Simulation summary

[HSE06 with spin-orbit coupling] antiperovskite Mg3SbN: linear-in-k spin-splitting parameter of the conduction band edge from HSE06 = 0.00 eV Å, Rashba contribution to the spin texture at the conduction band edge (HSE06) = 0.00 %, valley splitting at the valence band maximum (HSE06) = 0.000 meV, HSE06 lowest direct band gap minus fundamental band gap, both including spin–orbit coupling = 0.15 eV
[HSE06 with spin-orbit coupling] Cd4BeTe5 (I-4, No. 82): linear-in-k spin-splitting parameter of the conduction band edge from HSE06 = 0.02 eV Å, Rashba contribution to the spin texture at the conduction band edge (HSE06) = 0.00 %, valley splitting at the valence band maximum (HSE06) = 0.000 meV, HSE06 lowest direct band gap minus fundamental band gap, both including spin–orbit coupling = 0.00 eV